Simulation summary

Q: What does r²SCAN give for LaPd2Si [Cmcm, #63]?
A: The unscreened plasma energy of free electrons is 4.37 eV, the least unscreened plasma energy over polarisations is 4.18 eV, the lowest plasmon is 10.96 eV, the plasmonic quality −ε1/ε2 at 633 nm is 0.28, the sunlight absorbed by an opaque piece is 44 % and the daylight through a 10 nm film is 38 %.